First-principles data

Within r²SCAN, Au₄Ag₂CdSn₂ (Cm) (remark: doubtful: the cell and its end members may not have kept one structure) is found to have an energy of mixing from Au4Ag2Cd3 and Au4Ag2Sn3 in the C2/m structure of 5.836 meV/atom.
Within vdW-DF-cx, W(Ti) in HfZr₂TiN₄ (P6̄m2) (substituted fraction x = 1/4) is found to have a density of states within about 0.4 eV of the Fermi level of 0.320 states/eV per atom.
Cd₄AsSe₂I (I4̄2m) was studied in GGA-PBEsol, where its calculated widest gap near the Fermi level equals 0.348 eV and its calculated gap between filled and empty levels equals 0.348 eV.
The (112̄0) surface of Ti₄CrAlN₂ (P6̄m2) (t_film = 4.4 Å) was studied in r²SCAN, where its work function equals 3.49 eV.
Within r²SCAN, the (100) surface of AuGa (Pnma) (t_film = 12.1 Å) is found to have a surface energy of 0.93 J/m².
Re(Pt) in MnP-type platinum silicide (substituted fraction x = 1/16) was studied in r²SCAN, where its substitution energy equals 0.58 eV.
YLu₂ScO₆ (R3) was studied in HSE, where its calculated widest gap near the Fermi level equals 6.193 eV and its calculated gap between filled and empty levels equals 6.193 eV.
The (001) surface of Ta3WRu2 (Imma) (13.4 Å film) was studied in r²SCAN, where its density of states within about 0.2 eV of the Fermi level equals 0.597 states/eV per atom.
Neutral V(Ga) (site 6 of 8) in a sheet of Ga₄Te₂SeS (32-atom host supercell) was studied in PBEsol+D3 (remark: doubtful), where its net spin moment of the cell equals 0.333 μB and its largest spin moment on one atom equals 0.128 μB.
Within DFT-LDA, neutral Hf(Ta) in Hf₃Ta₂C₅ (C2/m) (30-atom host supercell) is found to have a density of states within about 0.4 eV of the Fermi level of 0.245 states/eV per atom.
Within SCAN+rVV10, the (110) surface of TiFe2Rh (F-43m) (4.2 Å film) (remark: doubtful) is found to have a density of states within about 0.2 eV of the Fermi level of 0.809 states/eV per atom, a spin polarisation near the Fermi level of -50.42 % and a largest spin moment on one atom of 3.041 μB.
Neutral V(Fe) (next to 8 Fe) in Fe₃Ir (Fm3̄m) (32-atom host supercell) was studied in mBEEF, where its density of states within about 0.4 eV of the Fermi level equals 0.603 states/eV per atom, its spin polarisation near the Fermi level equals -25.07 %, its net spin moment of the cell equals 74.03 μB and its largest spin moment on one atom equals 3.109 μB.
Rh₃Cu₄Ni (Cmmm) was studied in SevenNet-l3i5 (machine-learned potential), where its shear modulus (Hill average) equals 47.58 GPa, its Young's modulus (Hill average) equals 130.8 GPa, its highest zone-centre vibration of the computed cell equals 241.3 cm⁻¹, its energy of mixing from Rh3Ni5 and Rh3Cu5 in the Cmmm structure equals 2.538 meV/atom, its Poisson's ratio (Hill average) equals 0.375 and its longitudinal speed of sound in a polycrystal equals 4.850 km/s.
Within r²SCAN, Fe substituting for Pt in TiNb2Pt (P42/mmc) (1 in 8) is found to have a lattice constant a of 5.115 Å, a lattice constant c of 5.110 Å, a mean distance from the doped site to its 12 nearest neighbours of 2.807 Å and a change in volume per atom of -0.824 %.
Within HSE, the (100) surface of NbPt (Pmma) (6.9 Å film) is found to have a work function of 4.75 eV.
Within r²SCAN+rVV10, Bi(Cd) in CdGe₂O₅ (P1̄) (substituted fraction x = 1/4) (remark: doubtful: it includes the strain energy of another functional's geometry) is found to have a substitution energy of 2.14 eV.